DFT results

formula, space group, system, method, remark, result
Hf2Pt2S3Se5, -, "neutral Se vacancy (site 3 of 3) in a sheet, 36-atom cell", DFT (LDA), doubtful, IP 5.70 eV
InSc2F7, #65, "Zr(Sc), 1 in every 8 substituted", DFT-r2SCAN, -, theoretical widest band gap in the vicinity of the Fermi level 3.632 eV; theoretical energy gap between occupied and unoccupied states 0.092 eV